With r2SCAN with HSE06's shift, we obtain for Se0.29Te0.29Ge0.22As0.2 glass (remark: a learned potential made the glass; this method failed a lab check: Tauc gap, between like materials) a calculated optical gap E_opt from Tauc extrapolation of 0.908 eV. With r2SCAN with HSE06's shift, we obtain for amorphous As28Ge21S30Te21 (remark: a learned potential made the glass; this method failed a lab check: Tauc gap, between like materials) a calculated optical gap E_opt from Tauc extrapolation of 1.057 eV.